Computed values

| Crystal | Space group | Case | Functional | Remark | Result |
|---|---|---|---|---|---|
| Cd₂AgCCl | Pm | neutral chlorine interstitial, 30-atom cell | LDA | doubtful: the moment doesn't fit the electron count, so bands are partly filled on this k-mesh | total spin moment m_s of the cell 0.695 Bohr magnetons; largest single-site spin moment (m_max) 0.102 Bohr magnetons |
| InGaN2 | P3m1 | neutral N vacancy (site 1 of 6), 36-atom cell | PBE | doubtful | total spin moment m_s of the cell 0.124 Bohr magnetons; largest single-site spin moment (m_max) 0.013 Bohr magnetons |
| sulvanite-type copper tantalum sulfide | - | neutral hydrogen interstitial, 32-atom cell | PBEsol | - | total spin moment m_s of the cell 1 Bohr magnetons; largest single-site spin moment (m_max) 0.312 Bohr magnetons |
| Zn₂NiMnTe₄ | Pmm2 | phosphorus-for-tellurium substitution (next to 2 Mn and 2 Zn), under +2% of biaxial strain in the (001) plane ({001} on the underlying tetragonal axes), 25% P | PBE | doubtful: the moment doesn't fit the electron count, so bands are partly filled on this k-mesh | total spin moment m_s of the cell 3.235 Bohr magnetons; largest single-site spin moment (m_max) 3.625 Bohr magnetons |
| MnCdTe₂ | Cmmm | iodine-for-tellurium substitution (next to 4 Cd and 2 Mn), 1 in 16 | LDA | doubtful | total spin moment m_s of the cell 0.002 Bohr magnetons; largest single-site spin moment (m_max) 4.589 Bohr magnetons |
| ZnMgO₂ | P3m1 | neutral missing zinc atom, 36-atom cell | PBE | - | total spin moment m_s of the cell 2 Bohr magnetons; largest single-site spin moment (m_max) 0.272 Bohr magnetons |
| Ti₃Mg₂O₈ | P6₃mc | bismuth-for-magnesium substitution (4-fold site), 1 in 4 | r²SCAN+rVV10 | - | total spin moment m_s of the cell 1 Bohr magnetons; largest single-site spin moment (m_max) 0.190 Bohr magnetons |
| GaIn₃Se₃S | P3m1 | silicon-for-gallium substitution, 1 in 4 | LDA | doubtful | total spin moment m_s of the cell 0.255 Bohr magnetons; largest single-site spin moment (m_max) 0.022 Bohr magnetons |
| aluminium thiophosphate (AlPS₄) | I222 | iodine-for-sulfur substitution, 6.25% I | optB88-vdW | doubtful | total spin moment m_s of the cell 0.333 Bohr magnetons; largest single-site spin moment (m_max) 0.107 Bohr magnetons |
| diamond cubic elemental silicon | Fd3̄m | aluminum on a lattice site, 1 in 54 | HSE06 | doubtful | total spin moment m_s of the cell 1 Bohr magnetons |
| Suzuki phase CdNa₆Cl₈ | - | neutral sodium interstitial, 30-atom cell | vdW-DF | doubtful | total spin moment m_s of the cell 0.110 Bohr magnetons; largest single-site spin moment (m_max) 0.062 Bohr magnetons |
| Mg₃S₂Se | P3m1 | indium-for-magnesium substitution (next to 3 S and 1 Se), 1 in 12 | BLYP | doubtful: the moment doesn't fit the electron count, so bands are partly filled on this k-mesh | total spin moment m_s of the cell 0.555 Bohr magnetons; largest single-site spin moment (m_max) 0.174 Bohr magnetons |
| ZnGaAlO4 | Imma | Ag substituting for Zn, 1 in 4 | PBEsol | doubtful | total spin moment m_s of the cell 1 Bohr magnetons; largest single-site spin moment (m_max) 0.396 Bohr magnetons |
| BaTiO3 | Cmm2 | neutral Ba vacancy, under +2.4% of biaxial strain in the (110) plane, 30-atom cell | PBE | doubtful: the moment doesn't fit the electron count, so bands are partly filled on this k-mesh | total spin moment m_s of the cell 0.665 Bohr magnetons; largest single-site spin moment (m_max) 0.164 Bohr magnetons |
| alpha-beryllium dichloride | Ibam | selenium-for-chlorine substitution, 5% Se | r²SCAN+D3(BJ) | - | total spin moment m_s of the cell 1 Bohr magnetons; largest single-site spin moment (m_max) 0.536 Bohr magnetons |
| MgSiO3 | C2/m | neutral Mg vacancy, 30-atom cell | PBEsol | doubtful: the moment doesn't fit the electron count, so bands are partly filled on this k-mesh | total spin moment m_s of the cell 1.779 Bohr magnetons; largest single-site spin moment (m_max) 0.518 Bohr magnetons |
| wurtzite zinc(II) oxide | - | nitrogen-for-oxygen substitution, 12.5% N | PBEsol+U | doubtful | total spin moment m_s of the cell 0.971 Bohr magnetons |
| Zn2GaAl3O8 | R-3m | Cu substituting for Zn, 1 in 4 | PBE | - | total spin moment m_s of the cell 0.998 Bohr magnetons; largest single-site spin moment (m_max) 0.619 Bohr magnetons |
| rutile-type silicon dioxide | - | phosphorus-for-oxygen substitution, under -3.6% of biaxial strain in the (001) plane, 1 in 16 | r²SCAN+D4 | - | total spin moment m_s of the cell 1 Bohr magnetons; largest single-site spin moment (m_max) 0.421 Bohr magnetons |
| SnGeO4 | P-421m | Ag substituting for Sn, 1 in 4 | TPSS | doubtful: the moment doesn't fit the electron count, so bands are partly filled on this k-mesh | total spin moment m_s of the cell 0.500 Bohr magnetons; largest single-site spin moment (m_max) 0.172 Bohr magnetons |
| rhodium sesquioxide (Rh₂O₃) | R3̄c | neutral missing rhodium atom, 40-atom cell | r2SCAN | - | total spin moment m_s of the cell 3.002 Bohr magnetons; largest single-site spin moment (m_max) 0.286 Bohr magnetons |
| Sc2InN3 | P-3m1 | neutral In vacancy, 48-atom cell | r2SCAN | doubtful: the moment doesn't fit the electron count, so bands are partly filled on this k-mesh | total spin moment m_s of the cell 1.953 Bohr magnetons; largest single-site spin moment (m_max) 0.220 Bohr magnetons |
| In₂SrP₂ | P6₃/mmc | neutral indium-on-strontium antisite defect, 30-atom cell | PBE | doubtful: the moment doesn't fit the electron count, so bands are partly filled on this k-mesh | total spin moment m_s of the cell 0.555 Bohr magnetons; largest single-site spin moment (m_max) 0.085 Bohr magnetons |
| Zn₅Mg₃O₈ | Cm | silver-for-zinc substitution (site 4 of 4), 1 in 10 | r2SCAN | - | total spin moment m_s of the cell 1 Bohr magnetons; largest single-site spin moment (m_max) 0.294 Bohr magnetons |
| Bi₂ScLiO₇ | C2 | nitrogen-for-oxygen substitution (site 3 of 4), 14.3% N | r2SCAN | - | total spin moment m_s of the cell 1 Bohr magnetons; largest single-site spin moment (m_max) 0.411 Bohr magnetons |
| Bi₂Sb₂S₃Te₃ | - | phosphorus-for-sulfur substitution (next to 3 Sb) in a sheet, 1 in 6 | HSE06 | doubtful | total spin moment m_s of the cell 0.499 Bohr magnetons; largest single-site spin moment (m_max) 0.067 Bohr magnetons |
| BiAg₂O₃ | Pc | neutral missing bismuth atom (site 2 of 2), 24-atom cell | PBEsol | doubtful: the moment doesn't fit the electron count, so bands are partly filled on this k-mesh | total spin moment m_s of the cell 0.528 Bohr magnetons; largest single-site spin moment (m_max) 0.101 Bohr magnetons |
| BiSb₅Te₆ | P3m1 | germanium-for-antimony substitution (site 5 of 5), 20% Ge | HSE06 | doubtful | total spin moment m_s of the cell 0.000 Bohr magnetons; largest single-site spin moment (m_max) 0.000 Bohr magnetons |
| cubic trilithium bismuthide | Fm3̄m | lead-for-lithium substitution (next to 4 Bi and 4 Li), 1 in 24 | PBEsol | doubtful | total spin moment m_s of the cell 0.327 Bohr magnetons; largest single-site spin moment (m_max) 0.012 Bohr magnetons |
| SbFeO3 | R3c | neutral O vacancy, 30-atom cell | PBEsol | doubtful | total spin moment m_s of the cell 0.029 Bohr magnetons |
| InSb | P3m1 | neutral In vacancy, 36-atom cell | PBE+D3(BJ) | doubtful: the moment doesn't fit the electron count, so bands are partly filled on this k-mesh | total spin moment m_s of the cell 0.505 Bohr magnetons; largest single-site spin moment (m_max) 0.068 Bohr magnetons |
| half-Heusler BiMgLi | - | neutral lithium-on-magnesium antisite defect, 24-atom cell | mBJ | doubtful | total spin moment m_s of the cell 0.337 Bohr magnetons; largest single-site spin moment (m_max) 0.043 Bohr magnetons |